DFT results

compound, space group, system, theory, remark, result
hexagonal VSi₂ (vanadium disilicide), P6₂22, "P diffusing interstitially, along the migration path, P displaces a host Si atom and occupies its site", PBEsol on rescaled r²SCAN geometries, not checked against measurements; a lower path may have been missed, "Em (3D diffusion, without ZPE) 1.37 eV; energy barrier to diffusion in 3D with zero-point vibrational energy from r2SCAN 1.34 eV"
cubic RhAl (rhodium aluminide), Pm-3m, S diffusing interstitially, PBEsol on rescaled r²SCAN geometries, "not checked against measurements; the small cell strains the interstitial, raising its energy; the small cell strains the saddle, raising its energy", "Em (3D diffusion, without ZPE) 0.61 eV; energy barrier to diffusion in 3D with zero-point vibrational energy from r2SCAN 0.60 eV"
tetragonal tantalum nitride (Ta₄N₅), I4/m, "C diffusing interstitially, along the migration path, C displaces a host N atom and occupies its site", RPBE on rescaled r²SCAN geometries, not checked against measurements, "Em (3D diffusion, without ZPE) 3.60 eV; energy barrier to diffusion in 3D with zero-point vibrational energy from r2SCAN 3.57 eV"
tetragonal IrO₂ (iridium(IV) oxide), P4₂/mnm, "Cl diffusing interstitially, resting state: Cl_O + kicked-out O", r²SCAN+rVV10 on rescaled r²SCAN geometries, not checked against measurements; an unconverged hop may be higher; a lower path may have been missed; reaching this path from the most stable site may cost more, "Em (3D diffusion, without ZPE) 0.91 eV; energy barrier to diffusion in 3D with zero-point vibrational energy from r2SCAN 0.91 eV"
hexagonal TaN (tantalum(III) nitride), P-62m, "B diffusing interstitially, resting state: B_N + kicked-out N", r²SCAN, not checked against measurements, "Em (3D diffusion, without ZPE) 3.42 eV; migration energy for three-dimensional diffusion including zero-point energy 3.43 eV"
hexagonal Ru (elemental ruthenium), P6₃/mmc, S diffusing interstitially, r²SCAN, "not checked against measurements; the small cell strains the interstitial, raising its energy; the small cell strains the saddle, raising its energy", "Em (3D diffusion, without ZPE) 1.08 eV; migration energy for three-dimensional diffusion including zero-point energy 1.07 eV"
cubic ZrN (zirconium(III) nitride), Fm-3m, "S diffusing interstitially, resting state: S_N + kicked-out N", RPBE on rescaled r²SCAN geometries, "not checked against measurements; the lowest interstitial has a host atom off its site, which may take a high barrier to reach; in the undisturbed crystal it would dissolve less, bind to vacancies much more strongly and perhaps move faster; the small cell strains the interstitial, raising its energy; the small cell strains the saddle, raising its energy; a lower path may have been missed", "Em (3D diffusion, without ZPE) 3.05 eV; energy barrier to diffusion in 3D with zero-point vibrational energy from r2SCAN 3.04 eV"
orthorhombic NiSi (nickel monosilicide), Pnma, B diffusing interstitially, PBEsol on rescaled r²SCAN geometries, "not checked against measurements; the barrier for three-dimensional diffusion is at rougher settings; one hop wasn't confirmed by a DFT saddle, so a barrier may be higher", "Em (3D diffusion, without ZPE) 1.20 eV; energy barrier to diffusion in 3D with zero-point vibrational energy from r2SCAN 1.19 eV"
hexagonal V₂AlC (vanadium aluminium carbide), P6₃/mmc, B diffusing interstitially, PBEsol on rescaled r²SCAN geometries, not checked against measurements, "Em (3D diffusion, without ZPE) 2.68 eV; energy barrier to diffusion in 3D with zero-point vibrational energy from r2SCAN 2.73 eV"
hexagonal Hf (hafnium metal), P6₃/mmc, B diffusing interstitially, PBEsol on rescaled r²SCAN geometries, the same calculation in r2SCAN missed its lab check on diffusivities, "Em (3D diffusion, without ZPE) 1.99 eV; energy barrier to diffusion in 3D with zero-point vibrational energy from r2SCAN 1.95 eV"
tetragonal Ta (elemental tantalum), P4₂/mnm, B diffusing interstitially, r²SCAN+rVV10 on rescaled r²SCAN geometries, the same calculation in r2SCAN missed its lab check on diffusivities, "Em (3D diffusion, without ZPE) 1.12 eV; energy barrier to diffusion in 3D with zero-point vibrational energy from r2SCAN 1.09 eV"
hexagonal TaSi₂ (tantalum disilicide), P6₂22, Cl diffusing interstitially, r²SCAN+rVV10 on rescaled r²SCAN geometries, not checked against measurements, "Em (3D diffusion, without ZPE) 0.91 eV; energy barrier to diffusion in 3D with zero-point vibrational energy from r2SCAN 0.89 eV"
hexagonal WC (tungsten monocarbide), P-6m2, "Ar diffusing interstitially, resting state: Ar_C + kicked-out C", RPBE on rescaled r²SCAN geometries, "not checked against measurements; the small cell strains the interstitial, raising its energy; the small cell strains the saddle, raising its energy", "Em (3D diffusion, without ZPE) 2.77 eV; energy barrier to diffusion in 3D with zero-point vibrational energy from r2SCAN 2.76 eV"
cubic RuAl (ruthenium monoaluminide), Pm-3m, "I diffusing interstitially, resting state: I_Al + kicked-out Al", PBEsol on rescaled r²SCAN geometries, "not checked against measurements; the lowest interstitial has a host atom off its site, which may take a high barrier to reach; the small cell strains the interstitial, raising its energy; the small cell strains the saddle, raising its energy; reaching this path from the most stable site may cost more", "Em (3D diffusion, without ZPE) 1.79 eV; energy barrier to diffusion in 3D with zero-point vibrational energy from r2SCAN 1.78 eV"
hexagonal tantalum aluminum carbide (Ta₂AlC), P6₃/mmc, N diffusing interstitially, r²SCAN, not checked against measurements, "Em (3D diffusion, without ZPE) 6.51 eV; migration energy for three-dimensional diffusion including zero-point energy 6.49 eV"
hexagonal ZrB₂ (zirconium boride), P6/mmm, "C diffusing interstitially, along the migration path, C displaces a host B atom and occupies its site", r²SCAN, not checked against measurements, "Em (3D diffusion, without ZPE) 2.53 eV; migration energy for three-dimensional diffusion including zero-point energy 2.47 eV"
TaB2, P6/mmm, F migration by the interstitial mechanism, RPBE on rescaled r²SCAN geometries, "not checked against measurements; the real crystal is probably full of vacancies, unlike this ideal one", "Em (3D diffusion, without ZPE) 1.05 eV; energy barrier to diffusion in 3D with zero-point vibrational energy from r2SCAN 1.03 eV"
cubic Ir (iridium), Fm-3m, Ar diffusing interstitially, r²SCAN, "not checked against measurements; the small cell strains the interstitial, raising its energy; the small cell strains the saddle, raising its energy", "Em (3D diffusion, without ZPE) 1.12 eV; migration energy for three-dimensional diffusion including zero-point energy 1.08 eV"
cubic PtAl₂ (platinum dialuminide), Fm-3m, "B diffusing interstitially, resting state: B_Pt + kicked-out Pt", r²SCAN+rVV10 on rescaled r²SCAN geometries, "not checked against measurements; the lowest interstitial has a host atom off its site, which may take a high barrier to reach; in the undisturbed crystal it would dissolve less, bind to vacancies much more strongly and perhaps move faster; reaching this path from the most stable site may cost more", "Em (3D diffusion, without ZPE) 1.52 eV; energy barrier to diffusion in 3D with zero-point vibrational energy from r2SCAN 1.55 eV"